First-principles data

r2SCAN run on molybdenite (MoS2) (space group No. 194), phosphorus substitutional on sulfur complexed with a nitrogen substitutional on sulfur, 2H polytype, at the measured lattice, charge 0, C3v symmetry, local vibrational mode: the 2nd highest of 2 (remark: the structure may be metastable in r2SCAN) finished: isotope shift of the harmonic wavenumber (¹⁵N in place of ¹⁴N at the defect's N) = -12.2 cm-1
r2SCAN run on HfSiO4 (space group I41/amd), B on Si's site next to Ti on Hf's site, charge -1, C2v symmetry, local vibrational mode: the 2nd highest of 4, in a phonon gap (remark: its lab check passed, but had no case like this) finished: isotope shift of the harmonic wavenumber (¹⁰B in place of ¹¹B at the defect's B) = 15.1 cm-1
r2SCAN run on 4H-SiC, vanadium substitutional on silicon complexed with a carbon antisite on the silicon site, 4H polytype, charge +1, Cs symmetry, local vibrational mode: the 6th highest of 6 found about its light atoms, mainly a stretch of C-C, in a phonon gap (remark: its lab check passed, but had no case like this; the defect has a further local mode, which wasn't calculated) finished: isotope shift of the harmonic wavenumber (¹³C in place of ¹²C at the defect's C) = -6.6 cm-1, isotope shift of the harmonic wavenumber (¹³C in place of ¹²C at a C 1.67 Å from the defect's C) = -9.2 cm-1
r2SCAN run on zinc-blende BN, hydrogen interstitial complexed with a magnesium substitutional on boron, charge 0, nearly C3v symmetry, local vibrational mode: the only one, mainly a stretch of N-H finished: isotope shift of the harmonic wavenumber (D in place of the defect's H) = -977.2 cm-1, harmonic H/D wavenumber ratio (D in place of the defect's H) = 1.370, isotope shift of the harmonic wavenumber (¹⁵N in place of ¹⁴N at an N 0.99 Å from the defect's H) = -7.1 cm-1